First-principles data

Mg2Al3CrS8 (R-3m), temperature: 300, mass of: Al, mass: 52.0 by Boltzmann equation in the hybrid HSE06, with Al's mass set to 52 => average phonon linewidth-to-frequency ratio at 300 K from the HSE06 Boltzmann transport equation with the mass of one element altered 1.06 %, wave-like tunneling fraction of κ_L at 300 K from the HSE06 Boltzmann transport equation with one element's atomic mass altered 3.62 %, proportion of heat-carrying phonon scattering due to 4-phonon interactions at 300 K (Peierls-Boltzmann equation, HSE06 hybrid functional, one element assigned a different mass) 3.9 %, Λ_50% of κ_L accumulation (300 K, BTE, HSE06, one element's mass changed) 105.9 nm